| Crystal | Symmetry | lab value | Theory | Result |
|---|---|---|---|---|
| triclinic IrAc6I10 | P-1 | - | r²SCAN+rVV10 | ρ 6.06 g/cm^3; energy above the lowest-energy combination of other phases 34 meV per atom; atomisation energy per atom 4.21 eV/atom |
| NiAs2 | Pbca | density 7.25 g/cm³ (α, directly measured density) | r2SCAN | ρ 7.20 g/cm^3; energy above the lowest-energy combination of other phases -53 meV per atom; atomisation energy per atom 3.74 eV/atom; density of states at the Fermi level 0.15 per eV per atom |